LT-TiPtGe by HSE06 → calculated smallest valence-to-conduction band separation at the same k-point 2.55 eV, calculated SOC-corrected band gap 1.52 eV, calculated SOC-corrected minimum direct gap 2.44 eV